Simulation summary

crystal	symmetry	case	functional	result
ScIn$_{3}$Se$_{4}$Te$_{2}$	Cm	constrained to the ScSb$_{3}$Se$_{4}$Te$_{2}$ lattice	rev-vdW-DF2	mean distance to the nearest neighbour 2.741 Å; mean distance from the In site to its first shell of neighbours 2.919 Å
V2OH2F2	C2/c	+3.6% shear strain between [010] and [001]	HSE	mean distance to the nearest neighbour 1.846 Å; shortest distance from O to its first shell of neighbours 1.756 Å; longest distance from O to its first shell of neighbours 1.758 Å